Calculated properties

* zinc-blende InAs (F-43m), Ta on In's site, in the growth that favours it most: r²SCAN+rVV10 with HSE06 band edges (remark: further charges may be stable) defect formation energy at mid-gap 1.98 eV
* Zr2Pt2GaSb (I-42d, tetragonal), Zr vacancy defect, in the growth regime where the defect forms most readily: r²SCAN with HSE06 band edges defect formation energy at mid-gap 2.95 eV
* SrTiO3 (Imma), O vacancy, site 8g at 0.25 0.51 0.25, in the growth that favours it most: r²SCAN with HSE06 band edges (remark: further charges may be stable; By its imaginary polar vibration the perfect crystal would distort at 0 K, and these numbers are for the undistorted form) defect formation energy at mid-gap -3.06 eV
* rhombohedral lanthanum gallate (R-3c, rhombohedral), interstitial H atom, in the growth regime where the defect forms most readily: r²SCAN with HSE06 band edges defect formation energy at mid-gap 1.56 eV
* AgCu2AsS4 (I-42m), Mo on As's site, in the growth that favours it most: r²SCAN with HSE06 band edges defect formation energy at mid-gap 0.93 eV
* cinnabar (mercury sulfide), substitutional P on the S site, in the growth regime where the defect forms most readily: r²SCAN+rVV10 with HSE06 band edges defect formation energy at mid-gap 0.87 eV
* ZrSnS3 (Pnma, orthorhombic), Zr vacancy defect, in the growth regime where the defect forms most readily: r²SCAN+rVV10 with HSE06 band edges (remark: further charges may be stable) defect formation energy at mid-gap 2.58 eV
* Ti3Sn7O20 (Cmmm, orthorhombic), O vacancy defect, 8o position (0.2, 0, 0.3), in the growth limit where the defect forms most readily: r²SCAN with HSE06 band edges (remark: further charges may be stable) defect formation energy at mid-gap 0.54 eV